When orthorhombic Co$_3$S$_5$Se (space group Pmn2$_1$, #31) is calculated with r2SCAN, the site magnetic moment (max.) is 1.08 μB, the μ$_{0M}$ is 0.26 T, the magnitude of the spin polarization at the Fermi level is 100 % and the energetic preference for ferromagnetism over the lowest-lying alternative ordering is 40 meV per magnetic atom.